{"compound": "gaseous SiMe(NH2)3⁺", "system": "doublet, cation of: triamino(methyl)silane", "method": "ωB97X-D3(BJ)", "largest N-Si-N angle [degrees]": 112}
{"compound": "gaseous SiBr(NMe2)3⁻", "system": "doublet, anion of: bromotris(dimethylamino)silane", "method": "ωB97X-D3(BJ)", "remark": "the ion is at best metastable", "largest N-Si-N angle [degrees]": 107}